Simulation summary

## Mg<sub>6</sub>Sb<sub>5</sub> (space group R-3c)
r2SCAN+rVV10 results
average atomic basin volume of magnesium from Bader analysis: 8.1 Å3
average atomic basin volume of antimony from Bader analysis: 52.2 Å3

## CaLa<sub>3</sub>S<sub>4</sub> (space group Cmmm)
DFT-r2SCAN results
ε′(633 nm): -0.65
optical dielectric constant (imaginary part, 633 nm): 1.9